First-principles data

Calculations on tetragonal Cd<sub>2</sub>Hg<sub>2</sub>MgTe<sub>5</sub>(100) (I-4m2) (terminated by Cd2Hg2MgTe5 over Cd2Hg2MgTe5, from the bulk band edges) with hybrid DFT (HSE06) yield an electron affinity of 4.51 eV.

With hybrid DFT (HSE06), we obtain for triclinic CaAsO<sub>3</sub>(100) (P-1) (terminated by 2 O over O, from the bulk band edges) an electron affinity of 1.64 eV.

Calculations on monoclinic Ca<sub>3</sub>Ge<sub>2</sub>As<sub>4</sub>(100) (P2<sub>1</sub>/c) (terminated by Ca (out of CaGe) over half a plane of As, As, Ge (out of CaGe) and 2 Ca, from the bulk band edges) with DFT (r2SCAN) yield an electron affinity of 2.39 eV.

With hybrid DFT (HSE06), we obtain for the (110) surface of Sr2MnGaO5 (Ima2) (ending in half a plane of Mn over SrO, from the bulk band edges) an electron affinity of 2.28 eV.

Calculations on the (001) surface of Gd2GeO5 (P21/c) (ending in O (out of GdO) over Gd, Ge, half a plane of O, O, O, Gd (out of GdO), GdO, O, O, Gd, Ge, 4 O, Ge, Gd, O, O, GdO and GdO, from the bulk band edges) with DFT (r2SCAN) yield an electron affinity of 3.07 eV.

Calculations on rhombohedral AlGa<sub>3</sub>O<sub>6</sub>(01-12) (R-3) (terminated by 2 O over 2 Ga, from the bulk band edges) with DFT (r2SCAN) yield an electron affinity of 4.18 eV.

With r²SCAN+rVV10, we obtain for monoclinic HgC<sub>4</sub>N<sub>3</sub>H<sub>5</sub>Cl<sub>2</sub>(011) (P2<sub>1</sub>/m) (terminated by half a plane of Hg over H, from the bulk band edges) an electron affinity of 3.55 eV.

With hybrid DFT (HSE06), we obtain for monoclinic CuI<sub>2</sub>O<sub>6</sub>(103) (P2<sub>1</sub>/m) (terminated by I over IO<sub>3</sub> (out of Cu<sub>2</sub>I<sub>2</sub>O<sub>6</sub>), 2 O, I, O (out of 3 O), Cu<sub>2</sub>IO<sub>3</sub> (out of Cu<sub>2</sub>I<sub>2</sub>O<sub>6</sub>), 2 O, O and I, from the bulk band edges) an electron affinity of 2.37 eV.

Calculations on orthorhombic SmBr<sub>3</sub>(001) (Cmcm) (terminated by Br over SmBr, from the bulk band edges) with r²SCAN+rVV10 (remark: 4f levels left out) yield an electron affinity of 4.30 eV.

With hybrid DFT (HSE06), we obtain for hexagonal Ca<sub>3</sub>IrC<sub>3</sub>N<sub>3</sub>(11-20) (P6<sub>3</sub>/m) (terminated by N (out of CN) over Ca (out of CaC), N, C (out of CaC), Ca, C (out of CN) and CaN, from the bulk band edges) an electron affinity of 2.06 eV.

With hybrid DFT (HSE06), we obtain for the (001) surface of Ag3SbS4 (I-42m) (ending in half a plane of Ag over 2 S, from the bulk band edges) an electron affinity of 4.69 eV.

With hybrid DFT (HSE06), we obtain for pyrite-type SnO<sub>2</sub>(100) (terminated by O over Sn, from the bulk band edges) an electron affinity of 6.54 eV. Experimentally, SnO2 (rutile, P42/mnm) has an electron affinity of 4.5 eV (approximate, from conduction band minimum versus vacuum).